Calculated properties

WC-type NbN, sheared by +3.6% between the [1-100] and [11-20] axes by optB88-vdW => softest optical mode frequency at q = 0 (negative if unstable) 511.1 1/cm
orthorhombic Al4P2AsSb (Pmm2), under biaxial strain of -1% in the (010) plane by r2SCAN => softest optical mode frequency at q = 0 (negative if unstable) 76.02 1/cm
rhombohedral CuCrS2 (R3m), under biaxial strain of +3% in the (0001) plane by LDA => softest optical mode frequency at q = 0 (negative if unstable) 81.84 1/cm
rhombohedral AlBNSb (R3m) by PBE+D3(BJ) => softest optical mode frequency at q = 0 (negative if unstable) 85.07 1/cm
CdI2-type HfSe2 by optB88-vdW => softest optical mode frequency at q = 0 (negative if unstable) 95.24 1/cm
SnGeS2 (R-3m) by PBE => softest optical mode frequency at q = 0 (negative if unstable) -90.72 1/cm
tetragonal ordered Ga0.5Al0.5Bi (P-4m2), -1% [001] uniaxial strain by PET-OMat-S+D3(BJ) (machine-learned potential) => softest optical mode frequency at q = 0 (negative if unstable) 31.51 1/cm
tetragonal NiSe (P42/mmc), -1.5% [001] uniaxial strain by PBEsol => softest optical mode frequency at q = 0 (negative if unstable) 119.5 1/cm
wurtzite InN (P63mc), under biaxial strain of +1.2% in the (0001) plane by PET-OMat-S (machine-learned potential) => softest optical mode frequency at q = 0 (negative if unstable) 90.15 1/cm
tetragonal AuAgCu2 (P4/mmm) by EAM (force field) => softest optical mode frequency at q = 0 (negative if unstable) 91.60 1/cm
Cr3Ge (Pm-3n) by PBEsol => softest optical mode frequency at q = 0 (negative if unstable) 159.6 1/cm
hexagonal CaGa2P2 (P63/mmc), pressure: 3 GPa by WC => softest optical mode frequency at q = 0 (negative if unstable) 53.55 1/cm